{"compound": "SrGeSe2", "space_group": "Pmc21", "method": "r2SCAN+rVV10", "modulus of elasticity in shear [GPa]": 27.5, "E [GPa]": 68.0, "Poisson's ratio σ": 0.24, "density [g/cc]": 5.12, "inverse volume compressibility [GPa]": 43.3, "Ranganathan–Ostoja-Starzewski anisotropy index": 0.48}
{"compound": "orthorhombic Co2O4Sr", "space_group": "No. 59", "method": "r2SCAN+U", "average volume per atom [Å³/atom]": 11.5}
{"compound": "monoclinic C9H11BrN2O4", "space_group": "No. 4", "method": "r2SCAN+rVV10", "effective mass of holes in the a direction [m_e]": 8.7, "m*_h,b [m_e]": 33, "hole effective mass perpendicular to the ab plane [m_e]": 42}
{"compound": "tetragonal BaCa2InRh", "space_group": "No. 123", "method": "r2SCAN", "bare intraband plasma frequency ħω_p [eV]": 3.12, "smallest principal Drude plasma energy ħω_p [eV]": 2.77, "first (lowest) plasmon energy [eV]": 8.79, "absorptance averaged over the solar spectrum in the opaque limit [%]": 54, "visible light transmission (VLT) through a 10 nm film [%]": 40, "hyperbolic bandwidth [eV]": 0.00}
{"compound": "La3ScMg2", "space_group": "P4/mmm", "method": "r2SCAN", "number of electrons in occupied 5d states per La atom": 2.7, "lanthanum 5d band centre (filled states only, Fermi level at zero) [eV]": -1.10, "number of electrons in occupied 4f states per La atom": 0.1, "lanthanum 4f band centre (filled states only, Fermi level at zero) [eV]": -0.62, "number of electrons in occupied 3d states per Sc atom": 1.5, "scandium 3d band centre (filled states only, Fermi level at zero) [eV]": -0.84}
{"compound": "tetragonal LaMgO6RaRu", "space_group": "No. 82", "method": "HSE06", "calculated bandgap energy [eV]": 2.50}
{"compound": "Pb2AsI", "space_group": "R-3m", "method": "r2SCAN+rVV10", "CIE 1976 lightness": 78, "a*": -1, "CIE b*": -5, "colour coordinate C* (CIELAB)": 5}
{"compound": "hexagonal Bi2CuSr6", "space_group": "No. 189", "method": "r2SCAN+rVV10", "average volume per atom [Å³/atom]": 37.3}
{"compound": "orthorhombic MoPdPt", "space_group": "No. 62", "method": "r2SCAN", "number of electrons in occupied 4d states per Mo atom": 5.1, "molybdenum 4d band centre (filled states only, Fermi level at zero) [eV]": -2.97, "number of electrons in occupied 4d states per Pd atom": 9.1, "palladium 4d band centre (filled states only, Fermi level at zero) [eV]": -3.71, "number of electrons in occupied 5d states per Pt atom": 8.8, "platinum 5d band centre (filled states only, Fermi level at zero) [eV]": -4.01}
{"compound": "Li2UGeTe4", "space_group": "P2/m", "method": "r2SCAN+rVV10", "energy above the hull (EAH) [meV atom⁻¹]": 59, "cohesive energy [eV/atom]": 3.71, "density [g/cc]": 6.24, "formation energy E_f calculated with spin–orbit coupling (SOC) [eV/atom]": -0.788}
{"compound": "orthorhombic In3Se2", "space_group": "No. 43", "method": "r2SCAN+rVV10", "⟨ε_2^inter⟩ (800–2500 nm)": 21}
{"compound": "Hf2Ni21B6", "space_group": "Fm-3m", "method": "r2SCAN", "bulk modulus K [GPa]": 246}
{"compound": "monoclinic Ac2N7P3", "space_group": "No. 15", "method": "r2SCAN", "calculated smallest direct gap including spin–orbit coupling (SOC) [eV]": 3.65}
{"compound": "monoclinic Cu3PdTi2", "space_group": "No. 15", "method": "r2SCAN", "total magnetic moment per atom [μB/atom]": 0.00}
{"compound": "tetragonal GeRh4Zn2Zr", "space_group": "No. 123", "method": "r2SCAN", "worst-axis resistivity scaling figure of merit ρ_0 × λ [×10⁻¹⁶ Ω m²]": 38.7}
{"compound": "orthorhombic CuPdS2", "space_group": "No. 53", "method": "r2SCAN", "E_f [eV/atom]": -0.34}
{"compound": "hexagonal Co3Cu2Y", "space_group": "No. 191", "method": "r2SCAN", "⟨ε_2^inter⟩ (800–2500 nm)": 40}
{"compound": "triclinic Ag2HNa3O14P4", "space_group": "No. 2", "method": "r2SCAN shifted to the HSE06 gap", "long-wavelength index of refraction": 1.76, "high-frequency dielectric constant": 3.11, "n at 589 nm": 1.98, "zero-frequency electronic birefringence Δn(0)": 0.393, "double refraction for 589 nm light": 0.836, "E_onset (direct absorption, α = 1/μm) [eV]": 2.42}
{"compound": "hexagonal Ca5O12P3", "space_group": "No. 176", "method": "r2SCAN", "Drude plasma energy ħΩ_p [eV]": 1.18, "√⟨v_F²⟩ [×10⁵ m/s]": 4.10, "ρ_0λ product [×10⁻¹⁶ Ω m²]": 149, "smallest intraband plasma frequency [eV]": 0.15, "maximum plasma energy ħω_p [eV]": 2.03, "product of resistivity and electron mean free path along the most favourable axis [×10⁻¹⁶ Ω m²]": 50.1}
{"compound": "Sc6Rh5Cu", "space_group": "Immm", "method": "r2SCAN", "bare intraband plasma frequency ħω_p [eV]": 4.18, "smallest principal Drude plasma energy ħω_p [eV]": 3.53, "first (lowest) plasmon energy [eV]": 11.33, "plasmonic quality factor −ε_1/ε_2 at 633 nm": 0.54, "absorptance averaged over the solar spectrum in the opaque limit [%]": 40, "visible light transmission (VLT) through a 10 nm film [%]": 46}
{"compound": "triclinic Br2PdS2Se4", "space_group": "No. 2", "method": "r2SCAN+SOC", "hole-band spin splitting [meV]": 0.00, "valence-band linear Rashba/Dresselhaus spin-splitting coefficient [eV Å]": 0.00, "energy separation of the spin-split conduction bands [meV]": 0.00, "linear spin-splitting coefficient of the conduction band [eV Å]": 0.00}
{"compound": "orthorhombic Ge2Hf3P", "space_group": "No. 71", "method": "r2SCAN", "average volume per atom [Å³/atom]": 19.2}
{"compound": "monoclinic Br6CrTi", "space_group": "No. 15", "method": "r2SCAN+U+rVV10", "size of the Ti NMR quadrupolar coupling C_Q [MHz]": 49.7, "highest ν_NQR(Ti) [MHz]": 10.6}
{"compound": "tetragonal CrSi2W", "space_group": "No. 99", "method": "r2SCAN", "Im ε_inter at ħω = 3 eV": 16, "Im ε_inter at ħω = 5 eV": 19}